monoclinic molybdic oxide (MoO3) [Pc] by r2SCAN+rVV10 -> closest Mo–O contact distance 1.69 angstrom
orthorhombic YCu2Zn10 [Fmmm] by r2SCAN meta-GGA -> minimum Cu–Cu interatomic distance 2.48 angstrom, minimum Zn–Zn interatomic distance 2.48 angstrom, closest Cu–Zn contact distance 2.50 angstrom, closest Y–Zn contact distance 3.08 angstrom
monoclinic Cs4SbBr [C2/c] by r2SCAN+rVV10 -> closest Cs–Br contact distance 3.63 angstrom, closest Cs–Sb contact distance 3.80 angstrom
CsPbHoBr6 [P312] by r2SCAN+rVV10 -> closest Ho–Br contact distance 2.78 angstrom, closest Pb–Br contact distance 3.02 angstrom, closest Cs–Br contact distance 3.55 angstrom
orthorhombic MnCo [Cmme] by r2SCAN meta-GGA -> minimum Co–Co interatomic distance 2.39 angstrom, closest Mn–Co contact distance 2.48 angstrom
C17H13NO4 [P21] by r2SCAN+rVV10 -> closest H–O contact distance 1.06 angstrom, closest H–N contact distance 1.07 angstrom, closest C–H contact distance 1.08 angstrom, closest C–O contact distance 1.23 angstrom, closest C–N contact distance 1.31 angstrom, minimum C–C interatomic distance 1.34 angstrom
orthorhombic Cs4Au3As [Pmm2] by r2SCAN meta-GGA -> closest Au–As contact distance 2.51 angstrom, minimum Au–Au interatomic distance 2.84 angstrom, closest Cs–Au contact distance 3.50 angstrom, closest Cs–As contact distance 3.55 angstrom
Cs2CuAuF8 [Immm] by r2SCAN+U -> closest Cu–F contact distance 1.76 angstrom, closest Au–F contact distance 1.93 angstrom, closest Cs–F contact distance 3.00 angstrom
monoclinic SrCo2(PO4)2·2H2O [C2/m] by r2SCAN+U -> closest H–O contact distance 0.97 angstrom, closest P–O contact distance 1.52 angstrom, closest Co–O contact distance 2.08 angstrom, closest Sr–O contact distance 2.62 angstrom
Rb2CeSe3 [C2/m] by r2SCAN+rVV10 -> closest Ce–Se contact distance 2.88 angstrom, closest Rb–Se contact distance 3.25 angstrom
tetragonal CuCoCrO4 [P4122] by r2SCAN+U -> closest Co–O contact distance 1.92 angstrom, closest Cu–O contact distance 1.93 angstrom, closest Cr–O contact distance 1.97 angstrom
orthorhombic CeCoAl4 [Pmma] by r2SCAN meta-GGA -> closest Co–Al contact distance 2.30 angstrom, closest Ce–Co contact distance 2.94 angstrom
ThRu2SiC [Cmcm] by r2SCAN meta-GGA -> closest Ru–C contact distance 1.88 angstrom, closest Ru–Si contact distance 2.51 angstrom, closest Th–C contact distance 2.74 angstrom
orthorhombic Y3Rh4Sn4 [Immm] by r2SCAN meta-GGA -> closest Rh–Sn contact distance 2.58 angstrom, closest Y–Sn contact distance 3.15 angstrom, closest Y–Rh contact distance 3.21 angstrom
Cu6AlSn [Pmm2] by r2SCAN meta-GGA -> minimum Cu–Cu interatomic distance 2.53 angstrom, closest Cu–Al contact distance 2.58 angstrom, closest Cu–Sn contact distance 2.67 angstrom
Tl2RhF6 [P-3m1] by r2SCAN meta-GGA -> closest Rh–F contact distance 1.92 angstrom, closest Tl–F contact distance 2.93 angstrom
tetragonal Ti4IrPd [P4/mmm] by r2SCAN meta-GGA -> closest Ti–Ir contact distance 2.69 angstrom, closest Ti–Pd contact distance 2.73 angstrom
trigonal BaCa2S3 [P-3m1] by r2SCAN+rVV10 -> closest Ca–S contact distance 2.88 angstrom, closest Ba–S contact distance 3.12 angstrom
orthorhombic GeAsTe [Pnna] by r2SCAN+rVV10 -> closest Ge–As contact distance 2.46 angstrom, closest Ge–Te contact distance 2.57 angstrom
cubic Mn23B6 [Fm-3m] by r2SCAN meta-GGA -> closest Mn–B contact distance 2.14 angstrom, minimum Mn–Mn interatomic distance 2.44 angstrom
C11H16Cl3N5Pd [P-1] by r2SCAN+rVV10 -> closest H–Cl contact distance 2.15 angstrom
elpasolite Cs2NaLaF6 by r2SCAN meta-GGA -> closest Na–F contact distance 2.30 angstrom, closest La–F contact distance 2.32 angstrom, closest Cs–F contact distance 3.27 angstrom
hexagonal Y3Ni2AuIn3 [P-62m] by r2SCAN meta-GGA -> closest Ni–In contact distance 2.77 angstrom, closest Au–In contact distance 2.83 angstrom, closest Y–Ni contact distance 2.99 angstrom
AuSn2As [R-3m] by r2SCAN meta-GGA -> closest Au–Sn contact distance 2.86 angstrom, closest Sn–As contact distance 2.86 angstrom
trigonal RbPbGaF6 [P312] by r2SCAN meta-GGA -> closest Ga–F contact distance 1.91 angstrom, closest Pb–F contact distance 2.45 angstrom, closest Rb–F contact distance 2.85 angstrom
Li2ZnSiSe4 [Pc] by r2SCAN meta-GGA -> closest Si–Se contact distance 2.28 angstrom, closest Zn–Se contact distance 2.44 angstrom, closest Li–Se contact distance 2.51 angstrom
triclinic C6H5IN2O2 [P-1] by r2SCAN+rVV10 -> closest H–N contact distance 1.01 angstrom, closest C–H contact distance 1.08 angstrom, closest O–N contact distance 1.24 angstrom, closest C–N contact distance 1.34 angstrom, minimum C–C interatomic distance 1.37 angstrom, closest C–I contact distance 2.10 angstrom
Cu7Al [Fm-3m] by r2SCAN meta-GGA -> closest Cu–Al contact distance 2.55 angstrom, minimum Cu–Cu interatomic distance 2.55 angstrom
monoclinic Ca2Ag2In [C2/c] by r2SCAN meta-GGA -> minimum Ag–Ag interatomic distance 2.76 angstrom, closest Ag–In contact distance 2.87 angstrom, closest Ca–Ag contact distance 3.14 angstrom
rhombohedral CaNi2CuGa4 [R-3m] by r2SCAN meta-GGA -> closest Ni–Ga contact distance 2.43 angstrom, closest Cu–Ga contact distance 2.51 angstrom, closest Ca–Ga contact distance 3.06 angstrom
tetragonal Cs2ZrI2Br4 [I4/mmm] by r2SCAN+rVV10 -> closest Zr–Br contact distance 2.63 angstrom, closest Zr–I contact distance 2.87 angstrom, closest Cs–Br contact distance 3.92 angstrom
hexagonal zinc polonide (ZnPo) [P63mc] by r2SCAN+rVV10 -> closest Zn–Po contact distance 2.72 angstrom